Computed values

We ran LDA on a V(Se)^× center (next to 2 Hf and 1 Zr) in a sheet of ZrHf2Se6 (calculated in a cell of 27 atoms) and found that its vacuum work function is 5.07 eV.
We ran r²SCAN on a (100) film of ZrTiAs (about 8 Å thick, with Sc for the outermost Ti) (remark: doubtful) and found that its vacuum work function is 3.31 eV.
When an isolated sheet of Pd2Te2SeS (P3m1) (layer count 1) is calculated with HISS (remark: doubtful), the vacuum work function is 6.41 eV.
When the (100) face of AgAuCa6 (I4/mmm) (10.4 Å thick layer) is calculated with HSE, the vacuum work function is 2.84 eV.